* tetragonal cesium superoxide: rVV10 spin moment of O 0.32 μB
* tetragonal potassium superoxide (I4/mmm): r2SCAN0 spin moment of O 0.32 μB